First-principles data

Task: estimate the ωB97M-V//ωB97X-D3(BJ) result for the gas-phase dissociative ionization e⁻ + BMe3(NCMe) → BMe2(NCMe)⁺ + CH3 + 2 e⁻ (NCMe: acetonitrile) (remark: not checked against measurements).
Answer: 0 K thermochemical threshold energy 8.34 eV

Task: estimate the ωB97M-V//ωB97X-D3(BJ) result for the gas-phase dissociative ionization e⁻ + TiCl2(OEt) → TiCl2 + OEt⁺ (rearranged) + 2 e⁻ (remark: not checked against measurements; unsure, as CCSD(T) disagrees).
Answer: 0 K thermochemical threshold energy 10.69 eV

Task: estimate the PBE0-D3(BJ)//ωB97X-D3(BJ) result for the gas-phase ion-pair formation e⁻ + SiMe2(SH) → SiMe(SH)⁺ + CH3⁻ + e⁻ (remark: not checked against measurements).
Answer: 0 K thermochemical threshold energy 10.48 eV

Q: What does ωB97M-V//ωB97X-D3(BJ) give for the gas-phase dissociative electron attachment e⁻ + Sb(iPr)Cl2 → Sb(iPr)Cl + Cl⁻ (remark: not checked against measurements)?
A: The 0 K thermochemical threshold energy is -0.12 eV.